Relaxed structures from a DFT study of interstitial Ru in MgZn3Se4 (P-43m)

They can include metastable forms and reference structures, such as a clean host or a free molecule. Learned potentials proposed many of the starting structures, and made any amorphous part.

A periodic cell (Mg6RuSe24Zn18, charge -2), relaxed in DD-RSH-CAM:
49
Lattice="-5.7376 -5.7376 5.7376 -5.7376 5.7376 5.7376 -5.7376 0 -11.4751" pbc="T T T"
Se -7.14 1.449 -7.334
Se -9.925 -1.449 -7.243
Se -9.983 4.214 -7.219
Zn -8.417 -2.85 -5.757
Mg -11.445 -0.083 -5.764
Mg -5.664 0.071 -5.825
Zn -8.567 2.72 -5.806
Se -10.244 -4.044 -4.527
Se -7.179 -1.196 -4.306
Se -10.021 1.397 -4.321
Ru -8.172 -3.651 -3.306
Zn -2.803 -0.016 -2.921
Zn -5.671 2.72 -2.915
Zn -11.472 2.785 -2.923
Zn -11.379 -2.734 -2.839
Zn -8.703 -0.054 -2.773
Se -4.228 -1.457 -1.545
Se -12.882 1.386 -1.534
Se -7.148 1.392 -1.456
Se -10.056 4.138 -1.424
Se -10.171 -1.292 -1.295
Se -6.953 -4.049 -1.236
Zn -8.627 -2.734 -0.084
Mg -5.707 -0.087 -0.029
Zn -8.559 2.779 -0.016
Mg -12.387 0.679 0.921
Se -9.892 -4.295 1.392
Se -12.926 -1.744 1.446
Se -9.934 1.395 1.424
Se -4.259 1.429 1.4
Se -7.147 4.222 1.428
Se -7.164 -1.44 1.509
Zn -11.465 2.891 2.679
Zn -2.825 -0.017 2.793
Zn -5.708 2.815 2.846
Zn -5.686 -2.856 2.875
Zn -14.381 -0.187 2.904
Zn -8.586 0 2.882
Se -7.158 -4.303 4.24
Se -10 -1.518 4.237
Se -7.161 1.436 4.29
Zn -8.566 -2.894 5.703
Mg -11.437 -0.051 5.704
Zn -8.632 2.849 5.683
Mg -5.705 5.685 5.698
Se -7.179 4.225 7.138
Se -7.238 -1.443 7.169
Se -10.014 1.444 7.182
Zn -8.614 0.003 8.593

A periodic cell (Mg6RuSe24Zn18, charge +4, net moment 2 μB), relaxed in DD-RSH-CAM with forces of up to 0.11 eV/Å left:
49
Lattice="-5.7376 -5.7376 5.7376 -5.7376 5.7376 5.7376 -5.7376 0 -11.4751" pbc="T T T"
Se -7.179 1.366 -7.21
Zn -8.567 -2.563 -5.771
Mg -5.721 -0.002 -5.688
Zn -8.586 2.604 -5.726
Se -10.103 -4.293 -4.195
Se -7.14 -1.461 -4.231
Se -10.01 1.368 -4.243
Zn -11.201 3.106 -3.126
Zn -2.886 -0.008 -2.864
Zn -8.532 -0.015 -2.843
Zn -11.671 -2.685 -2.633
Zn -5.398 2.588 -2.581
Se -9.925 -1.51 -1.479
Se -4.282 -1.422 -1.459
Se -12.896 1.388 -1.462
Se -7.2 1.492 -1.456
Se -7.142 -4.232 -1.43
Se -10.017 4.258 -1.401
Se -15.527 -1.276 -1.241
Mg -11.176 -0.004 0.029
Mg -5.726 0.006 0.007
Mg -0.265 -0.021 -0.011
Zn -8.557 2.883 0.037
Zn -8.525 -2.852 0.053
Ru -14.36 0.338 0.066
Se -13.1 -1.289 1.274
Se -9.973 -4.274 1.415
Se -1.532 -1.522 1.508
Se -7.168 -1.425 1.474
Se -9.935 1.504 1.512
Se -4.247 1.491 1.462
Se -7.19 4.336 1.459
Zn -6.052 2.579 2.585
Zn -5.778 -2.874 2.856
Zn -8.561 -0.01 2.878
Zn -2.922 -0.004 2.865
Zn -11.412 2.867 2.896
Zn -14.285 -0.006 3.138
Se -7.244 -4.244 4.247
Se -4.323 -1.451 4.242
Se -9.993 -1.402 4.294
Se -7.209 1.466 4.338
Zn -8.618 -2.854 5.714
Mg -11.462 0.012 5.743
Mg -5.738 -0.006 5.716
Zn -8.669 2.879 5.694
Se -7.168 -1.489 7.164
Se -10.047 1.504 7.183
Zn -8.628 -0.002 8.341

A periodic cell (Mg6RuSe24Zn18, charge +4), relaxed in DD-RSH-CAM with forces of up to 0.14 eV/Å left:
49
Lattice="-5.7376 -5.7376 5.7376 -5.7376 5.7376 5.7376 -5.7376 0 -11.4751" pbc="T T T"
Se -7.164 1.381 -7.234
Zn -8.589 -2.571 -5.741
Mg -5.734 0.011 -5.684
Zn -8.588 2.601 -5.738
Se -9.95 -4.336 -4.32
Se -7.145 -1.446 -4.227
Se -10.013 1.385 -4.235
Zn -11.19 3.148 -3.136
Zn -2.891 -0.01 -2.871
Zn -8.524 0.002 -2.838
Zn -11.709 -2.598 -2.601
Zn -5.398 2.592 -2.582
Se -9.922 -1.494 -1.477
Se -4.284 -1.424 -1.467
Se -7.14 -4.22 -1.419
Se -12.999 1.388 -1.39
Se -7.19 1.494 -1.445
Se -10.024 4.26 -1.38
Se -15.602 -1.345 -1.323
Mg -11.206 0.018 0.02
Mg -5.724 -0.003 0.009
Mg -0.254 0.019 0.005
Ru -14.323 0.091 0.034
Zn -8.556 2.876 0.046
Zn -8.523 -2.842 0.063
Se -9.975 -4.269 1.415
Se -13.049 -1.367 1.366
Se -1.528 -1.507 1.502
Se -7.164 -1.425 1.483
Se -9.937 1.493 1.514
Se -4.252 1.493 1.458
Se -7.192 4.333 1.459
Zn -6.043 2.591 2.595
Zn -5.77 -2.874 2.862
Zn -8.557 -0.011 2.885
Zn -2.926 0 2.857
Zn -11.413 2.866 2.886
Zn -14.323 0.033 3.167
Se -7.25 -4.243 4.238
Se -4.315 -1.44 4.245
Se -9.995 -1.402 4.296
Se -7.211 1.47 4.335
Zn -8.624 -2.855 5.707
Mg -11.465 0.011 5.745
Mg -5.724 0.012 5.707
Zn -8.666 2.889 5.69
Se -7.165 -1.476 7.141
Se -10.048 1.51 7.172
Zn -8.61 0.026 8.338

A periodic cell (Mg6RuSe24Zn18, charge +4, net moment 4 μB), relaxed in DD-RSH-CAM:
49
Lattice="-5.7376 -5.7376 5.7376 -5.7376 5.7376 5.7376 -5.7376 0 -11.4751" pbc="T T T"
Se -7.148 1.386 -7.241
Zn -8.595 -2.586 -5.73
Mg -5.707 0.004 -5.698
Zn -8.587 2.533 -5.727
Se -10.007 -4.241 -4.304
Se -7.138 -1.436 -4.239
Se -10.033 1.389 -4.217
Zn -11.306 3.052 -3.024
Zn -2.881 -0.003 -2.851
Zn -8.526 -0.002 -2.843
Zn -11.616 -2.686 -2.7
Zn -5.409 2.592 -2.595
Se -9.92 -1.502 -1.483
Se -4.284 -1.422 -1.457
Se -7.139 -4.237 -1.447
Se -12.914 1.5 -1.416
Se -7.199 1.498 -1.445
Se -10.006 4.276 -1.42
Se -15.628 -1.408 -1.327
Zn -8.515 -2.851 0.043
Mg -11.191 0.016 -0.004
Mg -5.724 0.01 0.009
Mg -0.255 0.014 0.02
Ru -14.324 0.068 0.013
Zn -8.566 2.899 0.033
Se -9.958 -4.273 1.416
Se -13.02 -1.413 1.356
Se -1.529 -1.503 1.499
Se -7.17 -1.419 1.474
Se -9.949 1.507 1.5
Se -4.248 1.499 1.465
Se -7.188 4.339 1.47
Zn -6.049 2.582 2.604
Zn -5.773 -2.851 2.867
Zn -8.571 -0.001 2.872
Zn -2.92 -0.003 2.862
Zn -11.42 2.884 2.886
Zn -14.335 0.049 3.099
Se -7.238 -4.231 4.257
Se -10.003 -1.398 4.288
Se -4.315 -1.435 4.255
Se -7.227 1.465 4.342
Zn -8.621 -2.836 5.721
Mg -11.463 0.017 5.749
Mg -5.739 0.007 5.718
Zn -8.675 2.887 5.711
Se -7.182 -1.458 7.175
Se -10.049 1.502 7.206
Zn -8.584 0.057 8.396

A periodic cell (Mg6RuSe24Zn18, charge +1, net moment 3 μB), relaxed in DD-RSH-CAM:
49
Lattice="-5.7376 -5.7376 5.7376 -5.7376 5.7376 5.7376 -5.7376 0 -11.4751" pbc="T T T"
Se -7.202 1.461 -7.192
Zn -8.732 -2.791 -5.855
Zn -8.624 2.867 -5.752
Mg -5.748 0.022 -5.725
Se -10.038 -4.296 -4.276
Se -7.177 -1.481 -4.267
Se -10.017 1.459 -4.282
Se -12.921 4.266 -4.249
Zn -11.512 -2.873 -2.881
Zn -8.595 0.015 -2.891
Zn -2.813 0.043 -2.886
Zn -11.489 2.833 -2.868
Zn -5.552 -2.702 -2.739
Se -9.948 -1.53 -1.539
Se -7.2 1.462 -1.472
Se -4.173 -1.359 -1.365
Se -12.946 1.425 -1.435
Se -10.076 4.205 -1.385
Mg -11.377 -0.127 -0.114
Zn -8.583 -2.896 -0.017
Mg -5.753 0.038 0.029
Zn -8.592 2.834 0.027
Se -7.213 -1.461 1.433
Se -7.201 4.276 1.448
Se -10 -4.279 1.45
Se -12.922 -1.456 1.452
Se -10.068 1.443 1.472
Ru -12.94 1.467 1.485
Se -4.274 1.482 1.462
Zn -5.755 -2.869 2.837
Zn -2.857 0.026 2.843
Zn -11.451 -2.879 2.874
Zn -14.478 -0.16 2.938
Zn -8.62 -0.03 2.872
Zn -5.745 2.868 2.863
Se -4.333 -1.395 4.222
Se -12.9 1.452 4.226
Se -7.17 -4.257 4.285
Se -10.01 -1.477 4.278
Se -7.221 1.462 4.252
Se -4.293 4.265 4.28
Zn -8.599 -2.871 5.738
Mg -11.459 -0.02 5.724
Mg -5.772 0.027 5.74
Mg -5.752 5.71 5.725
Zn -8.569 2.84 5.774
Se -7.203 -1.451 7.197
Se -10.021 1.455 7.196
Zn -8.642 -0.028 8.603

A periodic cell (Mg6RuSe24Zn18, charge +1, net moment 3 μB), relaxed in HSE06:
49
Lattice="-5.7376 -5.7376 5.7376 -5.7376 5.7376 5.7376 -5.7376 0 -11.4751" pbc="T T T"
Se -7.207 1.467 -7.197
Zn -8.721 -2.803 -5.843
Zn -8.625 2.868 -5.754
Mg -5.741 0.022 -5.729
Se -10.048 -4.288 -4.265
Se -7.182 -1.474 -4.258
Se -10.012 1.467 -4.276
Se -12.932 4.262 -4.246
Zn -11.518 -2.866 -2.877
Zn -8.601 0.016 -2.885
Zn -2.818 0.037 -2.886
Zn -11.486 2.839 -2.871
Zn -5.564 -2.716 -2.751
Se -7.171 -4.275 -1.506
Se -9.946 -1.533 -1.539
Se -7.207 1.471 -1.476
Se -4.182 -1.38 -1.385
Se -12.943 1.431 -1.445
Se -10.057 4.211 -1.408
Mg -11.381 -0.125 -0.108
Zn -8.587 -2.889 -0.01
Mg -5.754 0.037 0.026
Zn -8.593 2.841 0.024
Se -7.214 -1.465 1.446
Se -9.994 -4.272 1.458
Se -12.925 -1.467 1.454
Ru -12.945 1.469 1.486
Se -10.06 1.451 1.471
Se -4.266 1.483 1.467
Se -7.206 4.269 1.459
Zn -5.751 -2.87 2.841
Zn -2.857 0.022 2.848
Zn -11.45 -2.878 2.876
Zn -14.467 -0.15 2.926
Zn -8.621 -0.03 2.872
Zn -5.744 2.864 2.863
Se -4.315 -1.413 4.228
Se -7.226 1.466 4.248
Se -7.18 -4.255 4.275
Se -10.002 -1.483 4.272
Se -4.286 4.259 4.269
Zn -8.598 -2.871 5.737
Mg -11.456 -0.024 5.729
Mg -5.769 0.026 5.739
Mg -5.755 5.707 5.722
Zn -8.572 2.841 5.772
Se -7.212 -1.455 7.2
Se -10.014 1.462 7.203
Zn -8.639 -0.03 8.603

A periodic cell (Mg6RuSe24Zn18, charge +1, net moment 3 μB), relaxed in DD-RSH-CAM with forces of up to 0.11 eV/Å left:
49
Lattice="-5.7376 -5.7376 5.7376 -5.7376 5.7376 5.7376 -5.7376 0 -11.4751" pbc="T T T"
Se -7.184 1.46 -7.206
Zn -8.735 -2.711 -5.915
Zn -8.616 2.861 -5.765
Mg -5.748 0.018 -5.725
Mg -11.455 5.718 -5.748
Se -9.966 -4.283 -4.302
Se -12.927 -1.464 -4.272
Se -7.208 -1.484 -4.296
Se -10.006 1.461 -4.278
Se -12.913 4.282 -4.263
Zn -11.472 -2.893 -2.899
Zn -8.587 0.013 -2.882
Zn -2.841 0.024 -2.874
Zn -11.495 2.831 -2.876
Zn -5.621 -2.794 -2.747
Se -9.94 -1.535 -1.538
Se -7.201 1.464 -1.464
Se -7.19 -4.299 -1.43
Se -4.226 -1.404 -1.4
Se -12.944 1.44 -1.407
Se -10.079 4.203 -1.394
Mg -11.36 -0.133 -0.099
Zn -8.607 -2.882 0.026
Mg -5.749 0.029 0.023
Zn -8.589 2.843 0.027
Se -12.929 -1.459 1.445
Se -7.215 -1.455 1.444
Se -4.271 1.504 1.441
Se -10.023 -4.277 1.471
Se -10.038 1.428 1.461
Ru -12.95 1.458 1.462
Se -7.202 4.27 1.473
Zn -5.768 -2.894 2.829
Zn -2.853 0.048 2.82
Zn -11.461 -2.865 2.888
Zn -8.607 -0.027 2.893
Zn -5.744 2.864 2.871
Zn -14.412 -0.155 3.003
Se -4.362 -1.364 4.184
Se -7.168 -4.287 4.29
Se -10.015 -1.463 4.291
Se -7.23 1.479 4.267
Se -4.283 4.264 4.266
Zn -8.584 -2.862 5.723
Mg -11.455 -0.026 5.767
Mg -5.776 0.037 5.752
Zn -8.589 2.862 5.772
Se -10.008 1.446 7.207
Zn -8.612 -0.026 8.612
